First-principles data

According to DFT-HSE06, trigonal AlSiCN (P3m1) has a ν of the strongest IR band at the HSE06 level of 814 cm-1, a HSE06 integrated intensity of the strongest infrared band of 2185 km/mol per formula unit, a ΣI_IR/V (all modes, HSE06) of 122.56 km/mol per Å³, a HSE06-calculated ratio of the strongest infrared line's strength to the summed strength of all lines of 43 % and a maximum phonon frequency ω_max at Γ (HSE06, no NAC) of 814 cm-1.